{"formula": "LaSbS3", "sg": "Pnma, #62", "xc": "r2SCAN", "m*_DOS (electrons) [m_0]": 1.2, "effective density of states at the conduction band edge at 300 K [per cm³]": 3.3e+19, "CB1–CB2 separation [eV]": 0.00, "mh [m_0]": 1.0, "mh* (DOS) [m_0]": 1.8, "effective density of states for holes at T = 300 K [per cm³]": 6.3e+19}
{"formula": "Fe3PdPt6", "sg": "P21/m, #11", "xc": "r2SCAN", "volume magnetization μ0M [T]": 0.97, "spin polarization ratio at the Fermi level [%]": -47}
{"formula": "Sc2IrGa3", "sg": "Fmmm, #69", "xc": "r2SCAN", "Ga 4p orbital occupancy per atom": 2.4, "Ga 4p-band center vs. EF (occupied states) [eV]": -3.42}
{"formula": "Ba2ReO5", "sg": "Pnma, #62", "xc": "r2SCAN", "effective electron mass in the c direction [m_0]": 2.6, "electron effective mass along a [m_0]": 3.4, "electron effective mass along the b axis [m_0]": 5.2}
{"formula": "Na2Li(NH2)3", "sg": "P42/m, #84", "xc": "r²SCAN + spin-orbit coupling", "spin splitting of the valence band [meV]": 0.00, "coefficient α of the SOC-induced valence-band spin splitting [eV Å]": 0.00, "spin splitting ΔCB [meV]": 0.00, "spin-splitting parameter α of the conduction band [eV Å]": 0.00}
{"formula": "SrLu2F8", "sg": "C2/m, #12", "xc": "r²SCAN + spin-orbit coupling", "r2SCAN band gap with spin-orbit coupling [eV]": 6.98}
{"formula": "ScZnGa", "sg": "P-6m2, #187", "xc": "r2SCAN", "ωp [eV]": 5.14, "rms band velocity at the Fermi level [×10⁵ m/s]": 5.65, "bulk resistivity × electron mean free path [×10⁻¹⁶ Ω m²]": 11.1, "ωp,min [eV]": 4.83, "ωp,max [eV]": 5.71, "resistivity scaling figure of merit ρλ for the best axis [×10⁻¹⁶ Ω m²]": 8.93}
{"formula": "DyTc2", "sg": "P63/mmc, #194", "xc": "r2SCAN", "colour parameter L*": 84, "CIE 1976 a* coordinate": 1, "b* (CIELAB color)": 2, "C*": 2}